Computed values

aqueous conversion of [CuF2(OH)(H2O)]⁻ (square planar, doublet) to [CuF2(OH)]⁻ (T-shaped, doublet), balanced by liquid water by LC-ωPBE-D3(BJ)/SMD//B3LYP-D4 with no outer waters (remark: not checked against measurements) => standard Gibbs free energy change at 25 °C 9.9 kJ mol⁻¹
the aqueous conversion of [Cu(C3H10N2)(H2O)3]²⁺ (square pyramidal, doublet, ligand bound by 2 amine N) to [Cu(C3H10N2)(H2O)2]²⁺ (square planar, doublet, ligand bound by 2 amine N), balanced by liquid water; ligand, in any protonation state: 1,3-diaminopropane by ωB97M-V/SMD//B3LYP-D4 with no outer waters (remark: not checked against measurements; a structure keeps a stray imaginary mode) => standard Gibbs free energy change at 25 °C 12.3 kJ mol⁻¹
aqueous conversion of [Zn(C3H2O4)(H2O)4] (octahedral, singlet, ligand bound by 2 carboxyl O) to [Zn(C3H2O4)(H2O)3] (trigonal bipyramidal, singlet, ligand bound by 2 carboxyl O), balanced by liquid water; ligand, in any protonation state: malonate by r2SCAN-D4/SMD//B3LYP-D4 with no outer waters (remark: not checked against measurements) => standard Gibbs free energy change at 25 °C 4.8 kJ mol⁻¹
aqueous conversion of [NbO(O2)(OH)2(H2O)2]⁻ (distorted pentagonal bipyramidal, singlet, ligand bound by 2 O) to [NbO(O2)(OH)2]⁻ (trigonal bipyramidal, singlet, ligand bound by 2 O), balanced by liquid water; ligand, in any protonation state: peroxide by LC-ωPBE-D3(BJ)/SMD//B3LYP-D4 with no outer waters (remark: not checked against measurements) => standard Gibbs free energy change at 25 °C -22.7 kJ mol⁻¹